First-principles data

Q: What does r²SCAN-D4//ωB97X-D3(BJ) give for the gas-phase protolysis PtHCl(CO)2 + H2 → PtH2(CO)2 + HCl (remark: the same calculation in ωB97M-V missed its lab check on transition metals' reaction enthalpies)?
A: The ΔH_r(T = 298 K) is 36.9 kJ/mol.

Q: What does HSE06 give for a complex of an Al dopant on a Si site and a F dopant on an O site (Al(Si)–F(O)) in sinoite (Si2N2O) (charge -1, spin 1/2, about C1 symmetry, nucleus: N with 2 Si at 1.69 to 1.70 Å and 1 Al at 1.87 Å, 3.72 Å from the atom with the most spin) (remark: this charge is never the stable one)?
A: The a_iso(¹⁴N) is 17.6 MHz, the dipolar hyperfine coupling T of ¹⁴N (A∥ = A_iso + 2T) is 1.51 MHz, the ¹⁴N quadrupole coupling constant e²qQ/h is -1.86 MHz, the EFG asymmetry parameter η is 0.47, the atomic spin population (Voronoi partitioning) is 0.039 electrons and the s contribution to the site's PAW-sphere spin magnetisation is 0.006 electrons.

Task: estimate the transition-state theory on r²SCAN+rVV10 result for one Pt atom adsorbed on the Ru(0001) slab with an applied equibiaxial tensile strain of 3% (remark: not checked against measurements; the prefactor is assumed, and may be tenfold off).
Answer: per-path rate constant for hopping in the lowest-barrier direction at 25 °C 13000 s⁻¹, per-path rate constant for hopping in the lowest-barrier direction at 100 °C 890000 s⁻¹, per-path rate constant for hopping in the lowest-barrier direction at 250 °C 1.2e+08 s⁻¹ and per-path rate constant for hopping in the lowest-barrier direction at 400 °C 2e+09 s⁻¹

Task: estimate the r²SCAN+rVV10//rev-vdW-DF2 result for solid (C5H4tBu)2TiCl2 (molecular lattice, space group P212121, primitive-cell Z = 4) (remark: the same calculation in rev-vdW-DF2 missed its lab check on differences between like compounds).
Answer: electronic sublimation energy (no vibrational corrections) 147.5 kJ/mol and enthalpy change on sublimation at 298 K 142.5 kJ/mol

Task: estimate the r²SCAN+rVV10//rev-vdW-DF2 result for the surface reaction Ir(CO)* ⟶ Ir* + CO* over mixed Al–Ir-terminated IrAl (110) bearing 6.8 Al(CH3) per nm² of precoverage (surface cell area 1.02 nm²) (remark: the same calculation in rev-vdW-DF2 missed its lab check on clean surfaces' barriers; the barrier may be too high, as the path starts above the reactants' lowest state).
Answer: barrier height from the adsorbed reactant to the transition state 3.08 eV and change in apparent activation energy relative to the clean surface, both measured from the gas phase 0.04 eV

Q: What does r²SCAN give for an O vacancy near the interface of HfO2/SiO2 on Si(110) (0.2 Å into the amorphous SiO2 from interface 1, the upper (110) face of Si against SiO2, at a site bonded to 2 Si) (remark: one site in one model; one charge is only metastable; the same calculation in HSE06 missed its lab check)?
A: The +1/0 trap level above the silicon valence band edge is -2.70 eV and the 0/-1 trap level above the silicon valence band edge is 2.69 eV.

Q: What does harmonic transition-state theory on r²SCAN+rVV10//rev-vdW-DF2 give for adsorbed CH3CH(CH3)NCCH3 → adsorbed CH3C(CH3)NCCH3 + adsorbed H on θ-CuAl2(101) with Al/Cu termination (remark: the same calculation in rev-vdW-DF2 missed its lab check on barriers)?
A: The log10(k_f/s⁻¹) at 200 °C is -1.0, the log10(k_f/s⁻¹) at 300 °C is 1.4, the log10(k_f/s⁻¹) at 400 °C is 3.2 and the 300 °C reverse rate constant per site at unit coverages, log10(k/s⁻¹) is 6.9.

Q: What does ωB97X-D3(BJ) give for the pre-reaction complex of the gas-phase ligand exchange TiH2Cl2 + BH3 → TiH3Cl + BH2Cl (multiplicity: singlet)?
A: The ΔS with respect to the free reactants at 298 K and 1 bar is -147.8 J/(mol K), the Ti···B separation in the additional bonding contact between the reactants is 2.11 Å, the Mayer bond order of the extra titanium–boron bond connecting the two reactant fragments is 0.65, the Ti···H separation in the additional bonding contact between the reactants is 1.96 Å, the Mayer bond order of the extra titanium–hydrogen bond connecting the two reactant fragments is 0.27 and the H···B separation in the additional bonding contact between the reactants is 1.25 Å.

Task: estimate the r²SCAN result for an In atom (neighbours O at 2.01, 2.10, 2.15, 2.22 and 2.51 Å; nearest metal In at 3.15 Å; 2.44 Å from the defect) at an O vacancy (charge +2; the missing O was bonded to 3 In; nearest metals In at 2.1 Å, In at 2.2 Å, In at 2.4 Å, In at 2.8 Å and In at 3.3 Å) in amorphous In2O3 (remark: such values missed their lab check, which had only other elements; a learned potential made the glass).
Answer: ¹¹⁵In nuclear quadrupole coupling constant (C_Q) -342 MHz and EFG asymmetry parameter η 0.68

Task: estimate the HSE06-D3(BJ)//r²SCAN+rVV10 result for the reaction Si3H8(g) → SiH(SiH3)2* + H* (dissociative adsorption; SiH(SiH3)2 goes to the Sn atom and H to the Ge atom) at the two atoms of one dimer (bare Ge and bare Sn) on clean Ge(001) 2×1 (2.56 nm² surface cell) (remark: not checked against measurements).
Answer: adsorption energy prior to reaction, negative for binding -0.94 eV and reaction energy relative to the separated reactants, product at the best site found -2.04 eV

Q: What does r²SCAN ΔSCF on r²SCAN+rVV10 geometries give for an O atom (bonded to W; accepting an H bond from O) of intact adsorbed WOCl4 on hydroxylated α-Al2O3(0001) slab carrying 15.3 bridging OH groups per square nanometer of surface (at a coverage of 0.73/nm²) (remark: not checked against measurements; a bond of the surface opens)?
A: The O 1s CLS in the initial-state approximation, relative to O bonded to W in isolated WOCl4 molecules is -2.04 eV.

Q: What does PBEsol on r²SCAN geometries give for Co interstitial in a-ZrO2 (charge +2, Fermi level at the gap centre, ⟨lowest-energy site⟩ averaged over the simulation cells) (remark: not checked against measurements; a learned potential made the glass)?
A: The insertion energy relative to bulk Co is 0.69 eV and the solution energy relative to a free Co atom is -5.13 eV.

Q: What does r²SCAN with half a core hole give for an O atom (of a hydroxyl; neighbours In at 2.15 Å (which has 6 O), In at 2.24 Å (6 O), In at 2.39 Å (5 O); H at 0.981 Å; 0.98 Å from the defect) at interstitial H (charge +1; as a hydroxyl; nearest metals Ga at 2.6 Å, In at 2.6 Å, Ga at 2.7 Å, In at 2.8 Å and In at 3.0 Å) in non-crystalline In–Ga–Zn oxide with [In]:[Ga]:[Zn] = 2:3:1 (1 eV broadening, energies calibrated against the measured ZnO peak) (remark: not checked against measurements; a learned potential made the glass)?
A: The X-ray absorption cross-section σ at O K-edge peak 1 of 2 is 0.65 Mb and the O K-edge XANES peak height (absolute cross section, 2nd of 2 peaks) is 1.37 Mb.

Task: estimate the HSE06 result for a W dopant on a Ba site (W(Ba)) in rhombohedral BaTiO3 (remark: this charge state isn't settled).
Answer: nearest-neighbour distance d_NN of W (neighbour: O), charge +4 1.68 Å, magnitude of the W displacement from its lattice site for defect charge +4 1.10 Å, nearest-neighbour distance d_NN of W (neighbour: O), charge +3 1.70 Å, magnitude of the W displacement from its lattice site for defect charge +3 1.00 Å, nearest-neighbour distance d_NN of W (neighbour: O), charge +2 1.89 Å and magnitude of the W displacement from its lattice site for defect charge +2 1.34 Å

Q: What does r²SCAN+rVV10 give for a Si dangling bond (backed by two Ge and one O) near the interface of HfO2/SiO2 on Si0.75Ge0.25(001) strained to Si (0.4 Å into the Si0.75Ge0.25 from interface 4, the lower (001) face of Si0.75Ge0.25 against SiO2, total charge 0, reaction: Si• + H2 → Si-H + H) (remark: one path at one site in one model; the same calculation in HSE06 missed its lab check)?
A: The energy of the separated products relative to the separated reactants is 0.99 eV.

Task: estimate the r²SCAN result for an extra Mn atom in organosilicate glass (SiCOH) with one methyl group to each Si (charge state +2, averaged over the lowest-energy site in each cell) (remark: the glass is a bond-switching model).
Answer: net atomic charge of Mn from Bader analysis 1.56 e and net spin magnetization 5 μB

Task: estimate the r²SCAN result for N migration by the interstitial mechanism in cubic Sc2O3 in Ia-3 (path: the lowest for long-range travel, charge +3) (remark: a rival form or path lies close; not checked against measurements).
Answer: lowest principal value of the migration dipole tensor, P_saddle − ⟨P_ground⟩ with the ground state averaged over its orientations (positive when it dilates the lattice) -7.6 eV, intermediate principal component of the activation elastic dipole, saddle point minus orientation-averaged ground state (positive if it expands the crystal) -4.4 eV and largest principal value of the saddle-point elastic dipole tensor relative to the orientationally averaged ground-state dipole tensor (positive for lattice expansion) 2.2 eV

Q: What does PBEsol give for polar Pca2₁ Hf0.5Zr0.5O2 containing Sc on 12.5% of cation sites together with compensating O-site vacancies on 3.12% of O sites (ε_xx = ε_yy = -2% referred to the polar phase's (111) plane, this phase's own lowest-energy orientation, one SQS realization, Hf14Zr14Sc4O62) (remark: not checked against measurements; the best-oriented polar phase is strongly distorted)?
A: The minimum pseudocubic lattice parameter is 5.026 Å, the intermediate axis length of the pseudocubic unit cell is 5.053 Å and the longest pseudocubic lattice constant is 5.156 Å.

Q: What does r²SCAN with a full core hole give for an O atom (neighbours Ga at 1.87 Å (which has 4 O), Ga at 1.92 Å (4 O), In at 2.15 Å (6 O)) in non-crystalline In–Ga–Zn oxide with [In]:[Ga]:[Zn] = 2:1:1 (melt-quench model no. 7, without defects, 1 eV smearing, energy calibration from the experimental ZnO peak position) (remark: such values missed their lab check; a learned potential made the glass)?
A: The leading-edge position of the O K-edge XAS at σ_abs = 0.25 Mb is 532.17 eV, the spectral centroid E_c of the oxygen K-edge absorption in the range 528 to 548 eV is 538.32 eV, the position of the 1st of 2 absorption peaks at the O K edge is 533.8 eV and the O K-edge photoabsorption peak location (no. 2 of 2) is 539.0 eV.

Q: What does transition-state theory on rev-vdW-DF2//r²SCAN+rVV10 give for the reaction Ge-H* + ZrCl4 → Ge-ZrCl3* + HCl (ligand exchange on a hydrogen-ended surface) on Ge(100) (2×1) surface with two H per dimer, one on each dimer atom (1.28 nm² surface cell) (remark: not checked against measurements; the products lie above the transition state)?
A: The log₁₀ of the rate of crossing the barrier from the gas, per free site, in s⁻¹, at p = 1 Torr and T = 100 °C is -10.2, the log₁₀ of the rate of crossing the barrier from the gas, per free site, in s⁻¹, at p = 1 Torr and T = 200 °C is -7.7, the log₁₀ of the rate of crossing the barrier from the gas, per free site, in s⁻¹, at p = 1 Torr and T = 300 °C is -6.0, the log₁₀ of the rate of crossing the barrier from the gas, per free site, in s⁻¹, at p = 1 Torr and T = 400 °C is -4.8, the log10 of the rate coefficient in s⁻¹ for crossing the barrier out of the adsorbed state at 100 °C is -4.4 and the log10 of the rate coefficient in s⁻¹ for crossing the barrier out of the adsorbed state at 200 °C is -0.7.

Q: What does r²SCAN give for an Au dopant on a Ti site (Au(Ti)) in tetragonal SrTiO3 in I4/mcm (total magnetic moment 0 μB for q = +1 and 1 μB for q = 0) (remark: one charge is never the lowest (negative U); depends on the cell's size; may include a distortion of the host itself; such values missed their lab check)?
A: The ΔE_rel at q = +1, initial geometry q = 0 is 1.16 eV, the Huang–Rhys S of the final charge state +1 after a vertical transition at the geometry of charge state 0 is 56, the effective mode energy in charge state +1, one-dimensional +1/0 configuration coordinate is 16 meV, the ΔE_rel at q = 0, initial geometry q = +1 is 1.11 eV, the Huang–Rhys S of the final charge state 0 after a vertical transition at the geometry of charge state +1 is 50 and the effective mode energy in charge state 0, one-dimensional +1/0 configuration coordinate is 17 meV.

Q: What does DD-r²SCAN give for Ni on Sn's site in rutile SnO2 in P42/mnm (in its lowest form at each charge) (remark: not checked against measurements)?
A: The relaxation volume ΔV_rel of the -2 charge state, Fermi energy at the valence band edge is 1.2 Å^3 and the relaxation volume ΔV_rel of the -2 charge state, Fermi energy at the conduction band edge is -16.0 Å^3.

Q: What does LAK give for C interstitial in a TiN(001)/amorphous Al2O3/TiN(001) stack containing 5.2 additional O per nm² (d = 1.9 Å from the electrode's outermost plane, interface 1, 8.6×10¹³ cm^-2) (remark: one site in one model)?
A: The ΔN_Bader of the electrode due to the defect (positive for electrons gained) is 0.68 and the net atomic charge of C from Bader analysis is 1.03 e.

Task: estimate the rev-vdW-DF2 with HSE06 band edges result for Li at an interstitial site (Li(i)) in InAl3P4 in P-43m (ordered alloy, elemental reference states for all atomic chemical potentials) (remark: a lower state may be missing; not checked against measurements).
Answer: midgap formation energy -0.48 eV and energetically most favorable charge state, Fermi level halfway between VBM and CBM 1 e

Task: estimate the HSE06 on r²SCAN geometries result for an O atom (bonded to 2 Ga and 1 Zn; 2.49 Å from the defect) at interstitial H (charge +1; as a hydroxyl; nearest metals Zn at 2.4 Å, Ga at 2.4 Å, Zn at 2.4 Å, Ga at 2.6 Å and Zn at 3.0 Å) in a-GaZnO (Ga:Zn = 1:1) (remark: such values missed their lab check; a learned potential made the glass).
Answer: NQCC C_Q for ¹⁷O 5.71 MHz

Task: estimate the r²SCAN+rVV10 result for the reaction O-H* + Zr(OtBu)4 → O-Zr(OtBu)3* + tBuOH (first ligand exchange) on hydroxylated monoclinic ZrO2(-111) surface bearing 4.5 bridging OH per nm² (1.33 nm² supercell).
Answer: TS bond length of the new H-O bond 1.09 Å, TS bond length of the new Zr-O bond 2.19 Å, saddle-point distance R(O···H) of the bond broken in the reaction 1.37 Å and saddle-point distance R(Zr···O) of the bond broken in the reaction 2.27 Å

Q: What does transition-state theory on r²SCAN+rVV10 with PBEsol's prefactor give for Sn_1 on Pd(100) (remark: this method missed its lab check on barriers; the slab's magnetism may be an artefact)?
A: The per-path rate constant for hopping in the lowest-barrier direction at 25 °C is 0.00084 s⁻¹, the per-path rate constant for hopping in the lowest-barrier direction at 100 °C is 1.1 s⁻¹, the per-path rate constant for hopping in the lowest-barrier direction at 250 °C is 4100 s⁻¹ and the per-path rate constant for hopping in the lowest-barrier direction at 400 °C is 390000 s⁻¹.

Task: estimate the RPBE ΔSCF on r²SCAN+rVV10 geometries result for a Cl atom (in Cl4W; bonded to W, and to 2 Ti of the surface; one of 4 alike) of the adsorbed product of the step WCl5 → WCl4* + Cl* on bare Ti(0001) (coverage 0.84 per nm²) (remark: its lab check passed, but had no case like this; the product may have lower forms).
Answer: Cl 2p3/2 core-level binding energy (CLBE, Fermi-level reference, aligned to one measured peak) 199.74 eV

Q: What does r²SCAN molecular dynamics give for one impact of a neutral 25 eV Ar atom on reconstructed bare monoclinic HfO2(001) (normal incidence, impact parameter 1.65 Å to O (0.1 Å below the top) and 1.17 Å to another O (1.7 Å below the top), slab at 0 K) (remark: not checked against measurements; one trajectory, not a mean)?
A: The exit angle of the scattered Ar from the surface normal is 7 degrees and the angle between the incident and final velocities of the scattered Ar is 173 degrees.

Q: What does LAK ΔSCF on r²SCAN geometries give for an O atom (bonded to 3 Al at 1.76 to 1.94 Å; 2.7 Å from the defect's centre; 3.6 Å into the amorphous Al2O3 from the electrode's outer plane) at interstitial Cl (2.2 Å into the amorphous Al2O3 from the electrode's outer plane) in a stack of metal-insulator-metal stack (amorphous Al2O3, Mo(110) electrodes, O excess of 6.2 atoms/nm²) (remark: atoms' shifts narrowly missed their lab check; one small model of the interface; the stack has a lower, rebuilt form; includes a wider rearrangement of the stack; the oxide's binding energies are probably too high)?
A: The O 1s XPS peak position in binding energy (E_F = 0, calibrated to one measured peak) is 531.37 eV.

Task: estimate the RPBE ΔSCF on r²SCAN+rVV10 geometries result for a C atom (bonded to H and 2 C, and to 3 Mo of the surface; one of 2 alike) of intact adsorbed NiCp2 on bare Mo(110) (coverage 0.89 per nm²) (remark: not checked against measurements; partly dissociated, with a bond stretched by over 18%; at best metastable, as a reacted form is lower).
Answer: XPS chemical shift of C 1s vs. C bonded to 4 H in CH4(g) (adsorbate-free surface work function added) -1.91 eV

Task: estimate the r²SCAN+rVV10 result for polar Pca2₁ HfO2 containing Er on 6.25% of cation sites together with compensating O-site vacancies on 1.56% of O sites (ε_xx = ε_yy = +2% referred to the polar phase's (001) plane, this phase's own lowest-energy orientation, one SQS realization, Hf30Er2O63).
Answer: mean atomic charge of Er from Bader analysis 2.21 e, mean atomic charge of Hf from Bader analysis 2.73 e and mean atomic charge of O from Bader analysis -1.37 e